Simulation summary

formula & space group & system & functional & result \\
\hline
BaPb2Te3 & P-3m1 & -0.5% biaxial strain in the (0001) plane & r²SCAN & harmonic average of the effective mass of holes over crystal directions 0.313 m_e; median optical transition energy E_med 3.214 eV; ΔE vs. the undeformed cell 0.354 meV per atom; mean in-plane stress σ∥ (positive = tensile) -0.271 GPa \\
NbZrLaO6 & P-31c & on the lattice of LaTiNbO6 & r²SCAN & bulk modulus B 184 GPa \\